amorphous Ga-Zn oxide (Ga:Zn = 5:1), defect-free, quenched sample 5 by HSE06 ΔSCF on r2SCAN geometries (remark: such values missed their lab check; a learned potential made the glass) -> avg. O 1s − Ga 2p BE separation shift (sample minus β-Ga2O3 crystal) -0.09 eV, shift in the average binding-energy separation (O 1s minus Zn 2p) with respect to crystalline ZnO 0.06 eV